DFT results

formula	case	method	remark	result
TiN(001)/m-HfO2(010)/TiN(001) stack with 3.7 extra O atoms per nm²	O atom (bonded to 3 Hf at 2.07 to 2.27 Å; 2.3 Å from the defect's centre; 4.7 Å into the monoclinic HfO2(010) from the electrode's outer plane) at an O vacancy (4.3 Å into the monoclinic HfO2(010) from the electrode's outer plane) in a stack	r2SCAN ΔSCF	atoms' shifts narrowly missed their lab check; one small model of the interface; includes a wider rearrangement of the stack; the shift's zero is unsure by a few tenths of an eV	BE(O 1s) − mean BE(O 1s in defect-free monoclinic HfO2(010), 3–5.5 Å from the metal) 0.03 eV
amorphous ZrO2 film on amorphous Al2O3	O atom (bonded to 2 Al at 1.75 to 1.81 Å and 1 Zr at 2.11 Å; 2.2 Å from the defect's centre; 1.2 Å into the amorphous Al2O3 from the interface) at interstitial H (charge -1; 0.1 Å into the amorphous Al2O3 from the interface) in a stack	HSE06 ΔSCF	atoms' shifts narrowly missed their lab check; one small model of the interface	O 1s chemical shift relative to the same atom in the absence of the defect -0.72 eV
amorphous In-Zn-O with In:Zn = 1:3	hydroxyl's O at interstitial H (charge +1)	HSE06 ΔSCF on r2SCAN geometries	a learned potential made the glass; without the cell's charged background, about 0.2 eV higher per unit of positive charge; some sites include a lasting rearrangement of the glass	average O 1s binding energy shift of 15 sites with respect to the O average in the defect-free film 1.44 eV; lowest of 15 site-resolved oxygen 1s binding-energy shifts, with the oxygen mean in the defect-free film taken as zero 0.78 eV; XPS binding-energy shift of O 1s from the oxygen average in the defect-free film (highest value among 15 sites) 2.14 eV; O 1s XPS binding energy shift from the oxygen average of the defect-free film, mean of the 3 sites coordinated to 1 In and 2 Zn 1.61 eV; mean O 1s binding energy of the 9 sites bound to 3 Zn minus that of all O atoms in the defect-free film 1.53 eV
amorphous In-Ga-Zn-O (In:Ga:Zn = 10:1:1)	O atom (of those within 4 Å) whose 1s level changes most at an O vacancy (charge +2)	HSE06 ΔSCF on r2SCAN geometries	not checked against measurements; a learned potential made the glass; without the cell's charged background, about 0.2 eV higher per unit of positive charge; some sites aren't minima in HSE06; some sites include a lasting rearrangement of the glass	average O 1s binding energy shift of 16 sites with respect to the O average in the defect-free film 0.44 eV; lowest of 16 site-resolved oxygen 1s binding-energy shifts, with the oxygen mean in the defect-free film taken as zero -0.30 eV; XPS binding-energy shift of O 1s from the oxygen average in the defect-free film (highest value among 16 sites) 1.19 eV; O 1s XPS binding energy shift from the oxygen average of the defect-free film, mean of the 3 sites coordinated to 3 In and 1 Zn 0.44 eV; mean O 1s binding energy of the 6 sites bound to 4 In minus that of all O atoms in the defect-free film 0.31 eV
amorphous In-Ga-Zn-O (In:Ga:Zn = 1:2:1)	O atom (neighbours Ga at 1.85 Å (which has 4 O), Ga at 1.85 Å (4 O), Ga at 2.04 Å (6 O); 2.68 Å from the defect) at an O vacancy (charge +2; the missing O was bonded to 2 In and 1 Ga; nearest metals In at 2.4 Å, Ga at 2.6 Å, Ga at 2.8 Å, In at 3.0 Å and Ga at 3.2 Å)	r2SCAN ΔSCF	not checked against measurements; a learned potential made the glass; without the cell's charged background, about 0.2 eV higher per unit of positive charge	O 1s XPS binding energy shift vs. the mean over O atoms in the defect-free film 0.62 eV
HfO2/SiO2 on s-Si0.75Ge0.25(001) (pseudomorphic to Si)	O atom (bonded to 1 Si at 1.66 Å and 1 P at 1.66 Å with an angle of 152°; bonded to the added P; 0.1 Å into the Si0.75Ge0.25 from the Si0.75Ge0.25/SiO2 interface at the channel's upper face) at a Si dangling bond (backed by one Ge, one O and one Si) with P in place of the Si (charge 0; 0.5 Å into the Si0.75Ge0.25 from the Si0.75Ge0.25/SiO2 interface at the channel's upper face) in a stack	PBEsol ΔSCF on HSE06 geometries	atoms' shifts narrowly missed their lab check; one small model of the interface; the alloy is an ordered stand-in	O 1s chemical shift relative to the same atom in the absence of the defect 0.10 eV; O 1s chemical shift due to initial-state effects, relative to the same atom in the defect-free system 0.32 eV; core-hole screening contribution to the O 1s shift with respect to the same atom in the absence of the defect -0.22 eV
amorphous In-Ga-Zn-O (In:Ga:Zn = 1:1:4)	O atom (neighbours Ga at 1.84 Å (which has 4 O), Zn at 1.99 Å (4 O), Zn at 2.02 Å (4 O)), undefected host, quenched structure no. 1	LAK ΔSCF on r2SCAN geometries	not checked against measurements; a learned potential made the glass	O 1s XPS binding energy shift vs. the mean over O atoms in the defect-free film -0.33 eV
Ir(111), with a quarter layer of O in fcc hollows (2×2)	O atom (bonded to H and C; donating an H bond to O) of intact adsorbed acetic acid, coverage 0.98 per nm²	r2SCAN ΔSCF on r2SCAN+rVV10 geometries	not checked against measurements; at best metastable, as a reacted form is lower	XPS chemical shift of O 1s vs. O bonded to H and C in the free AcOH molecule, corrected by adding the adsorbate-free surface's work function -1.25 eV; initial-state part of the O 1s shift (relative to O bonded to H and C in gaseous AcOH, after adding the adsorbate-free surface's work function) 1.33 eV; final-state (screening) part of the O 1s shift (relative to O bonded to H and C in gaseous AcOH, after adding the adsorbate-free surface's work function) -2.58 eV
glassy InGaZnO4	O atom (neighbours Ga at 1.92 Å (which has 4 O), Ga at 1.94 Å (4 O), Zn at 1.99 Å (5 O), In at 2.28 Å (6 O); 2.47 Å from the defect) at an O vacancy (charge +2; the missing O was bonded to 2 In and 1 Ga; nearest metals Ga at 2.4 Å, In at 2.5 Å, In at 2.5 Å, Ga at 3.0 Å and Zn at 3.1 Å)	r2SCAN ΔSCF	not checked against measurements; a learned potential made the glass; without the cell's charged background, about 0.2 eV higher per unit of positive charge	O 1s XPS binding energy shift vs. the mean over O atoms in the defect-free film 0.95 eV
monoclinic Ga2O3	arsenic at the oxygen position, charge -1, on the O site with 3 Ga at 1.84 to 1.94 Å, atom: O with 4 Ga at 1.83 to 2.18 Å, 3.0 Å from the defect	r2SCAN ΔSCF	such values missed their lab check	O 1s binding energy shift with respect to the corresponding site in the pristine bulk -0.80 eV; O 1s core-level shift with respect to the site-averaged pristine bulk value -0.69 eV; initial-state contribution to the O 1s core-level shift relative to the same site in the perfect crystal -0.66 eV; ΔEB(O 1s) due to final-state effects (vs. the same site in the pristine host) -0.14 eV
Si(001) channel with La-doped HfO2/SiO2 as gate dielectric	O atom (bonded to 2 Si at 1.64 Å with an angle of 136°; 3.5 Å from the defect's centre; 0.9 Å into the amorphous SiO2 from the Si/SiO2 interface at the channel's lower face) at a Si dangling bond (backed by three Si) (charge +1; 0.9 Å into the Si from the Si/SiO2 interface at the channel's lower face) in a stack	HSE06 ΔSCF	atoms' shifts narrowly missed their lab check; one small model of the interface	O 1s chemical shift relative to the same atom in the absence of the defect 0.35 eV
clean (110) surface of tungsten	O atom (bonded to Mo, and to 2 W of the surface) of intact adsorbed MoO2Cl2, areal coverage of 0.88 per square nanometer	PBEsol ΔSCF on r2SCAN+rVV10 geometries	not checked against measurements; partly dissociated, with a bond stretched by over 18%; at best metastable, as a reacted form is lower	O 1s binding energy shift relative to O bonded to Mo in gas-phase MoO2Cl2 (work function of the adsorbate-free surface added) -3.04 eV
single-layer MoS2 with an amorphous HfO2 overlayer	O atom (bonded to 2 Hf at 1.92 to 1.97 Å with an angle of 136°; 6.6 Å into the amorphous HfO2 from the interface) in a stack	r2SCAN ΔSCF on HSE06+D3(BJ) geometries	atoms' shifts narrowly missed their lab check; one small model of the interface	EB − ⟨EB⟩ for O 1s (average taken inside the amorphous HfO2) -0.49 eV
amorphous SiO2 surface at a coverage of 4.1 Si-CH3 groups per nm²	O atom (in OH; bonded to H, and to Si of the surface) of reacted OH (bonded to the surface, from which CH3 came loose), areal coverage of 0.69 per square nanometer	HSE06 ΔSCF on r2SCAN+rVV10 geometries	not checked against measurements; one small patch, and a learned potential made the glass; other products may be lower	O 1s XPS peak shift in binding energy, referenced to O with 2 bonded H neighbours in H2O vapour -2.18 eV
glassy In2O3	O atom (neighbours In at 2.07 Å (which has 5 O), In at 2.14 Å (5 O), In at 2.18 Å (5 O), In at 2.33 Å (6 O)), undefected host, quenched structure no. 4	r2SCAN ΔSCF	not checked against measurements; a learned potential made the glass	O 1s XPS binding energy shift vs. the mean over O atoms in the defect-free film 0.25 eV
amorphous In-Ga-Zn-O (In:Ga:Zn = 4:2:3)	O atom (of a hydroxyl; neighbours In at 2.08 Å (which has 5 O), In at 2.10 Å (6 O); H at 1.013 Å; 1.01 Å from the defect) at interstitial H (charge -1; as a hydroxyl; nearest metals In at 2.6 Å, In at 2.7 Å, In at 2.8 Å, In at 2.8 Å and Zn at 3.1 Å)	LAK ΔSCF on r2SCAN geometries	a learned potential made the glass; it may ionize in a larger cell; metals trap two of the electrons, and in HSE06 such forms are almost never as stable as charge +1; includes a lasting rearrangement of the glass; without the cell's charged background, about 0.2 eV higher per unit of positive charge	O 1s XPS binding energy shift vs. the mean over O atoms in the defect-free film 0.75 eV